a-InGaZnO (In:Ga:Zn = 1:1:4), Zn atom (bonded to 4 O and 1 H; to 5 O without the defect; 1.78 Å from the defect) at interstitial H (charge -1; as H on metal; nearest metals Zn at 1.6 Å, Zn at 1.8 Å, In at 2.9 Å, Zn at 3.0 Å and In at 3.3 Å) / r2SCAN (remark: such values missed their lab check; a learned potential made the glass; usually not the lowest form at this charge; the sign means little, as η is near 1) / zinc-67 quadrupolar coupling C_Q -16.8 MHz / quadrupolar asymmetry parameter ηQ 0.90
GaEt3 adsorbed on α-cristobalite SiO2(101) with 4.9 Si-CH3 per nm², adsorbed without dissociation, 0.61/nm² / r²SCAN+rVV10 / q_ads (Bader, net) -0.01 e / adsorption-induced vacuum level shift 0.09 eV
a Si dangling bond (backed by three C) near the interface of nitrided SiO2 on the polar faces of 4H-SiC, 0.7 Å into the 4H-SiC from interface 1, the Si face, (0001), of 4H-SiC against nitrided SiO2, total charge 0, reaction: Si• + H2O → Si-OH + H / r²SCAN + transition-state theory with a kT/h prefactor (remark: one path at one site in one model; the bonds that change differ from those named; not checked against measurements) / log10(kf/s⁻¹) with zero-point energy correction at 125 °C 5.6 / log10(kf/s⁻¹) with zero-point energy correction at 400 °C 8.8 / zero-point-corrected log10 of the reverse reaction rate in s⁻¹ at 125 °C 2.4 / zero-point-corrected log10 of the reverse reaction rate in s⁻¹ at 400 °C 6.9
reaction Ir(acac)(CO)2* → Ir(CH3C(O)CC(CH3)O)(CO)2* + H* on Ir(111) precovered with 6.2 CH3 per nm², 1.61 nm² cell, acac: acetylacetonate / RPBE//rev-vdW-DF2 (remark: the barrier may be too high, as the path starts above the reactants' lowest state) / TS energy vs. gas-phase reactant 4.19 eV / change in apparent activation energy relative to the clean surface, both measured from the gas phase 3.62 eV
gas-phase reaction B(CH2tBu)Cl2 → BCl2 + CH2tBu / r²SCAN-D4//PBE0-D3(BJ) (remark: not checked against measurements) / bond dissociation enthalpy, ΔH_298 391.6 kJ mol⁻¹
Si0.5Ge0.5(100)-(2×1), with one H on each dimer atom, after adsorbing 13.1 O per nm², 1.23 nm² cell / HSE06//r²SCAN+rVV10 (remark: a rebuilt layer, which a real surface needn't reach; one random arrangement of the alloy; r2SCAN+rVV10 missed its lab check on level shifts) / valence band edge of the top half of the slab, referenced to the vacuum level -5.44 eV / conduction band minimum of the slab's upper half relative to vacuum -3.61 eV
single H atom trapped in an O vacancy in amorphous InGaZnO₄, cooled at 3 K/ps, mean over sites, EF = E_CBM, vs. ½O₂ and ½H₂ / HSE06 (relaxed in HSE06) (remark: a learned potential made the glass; not checked against measurements) / defect formation energy E^f[X^q] for q = +1 3.16 eV
elementary step AlH(CH₃)₂* → AlH(CH₃)* + CH₃* over the Al/Sc termination of Al₃Sc(111) after deposition of 16.4 Al atoms per nm², simulation cell of 1.16 nm² in the surface plane / RPBE//rev-vdW-DF2 (remark: this method puts whole depositions too far uphill; the surface itself rearranges; the layer rearranges into a lower form than its reference; an adsorbed state may be short-lived) / surface reaction energy ΔE, each adsorbate in its own cell 0.02 eV